Computed values

r2SCAN gives ZnLa7 [Fm-3m] a cell volume per atom of 33.0 Å³/atom. HSE06 gives GaAlBaO4 [P1] (remark: doubtful) an orientationally averaged effective hole mass (harmonic average) of 4.636 m_0. r2SCAN gives GaCdLiTe3 [Cm] an orientationally averaged effective hole mass (harmonic average) of 0.360 m_0, a G_VRH of 13.83 GPa, a VRH-averaged elastic modulus E of 36.20 GPa, a VRH Poisson's ratio of 0.309 and an isotropic aggregate VP of 3.162 km/s. HISS predicts that Hg5Cd3S6Se2 [P3m1] has a calculated lowest direct bandgap of 0.776 eV.